First-principles data

According to r2SCAN, Sr2Zn (C2/m) has a plasma frequency of 2.69 eV, a rms Fermi velocity of 3.48 ×10⁵ m/s, a resistivity times mean free path of 27.4 ×10⁻¹⁶ Ω m², a lowest plasma frequency of 2.29 eV, a highest plasma frequency of 2.87 eV and a resistivity times mean free path along best axis of 23.7 ×10⁻¹⁶ Ω m².
At the r2SCAN level, Ti3CS (Cmcm, #63) shows a lowest plasmon of 11.78 eV and a width of hyperbolic range of 0.00 eV.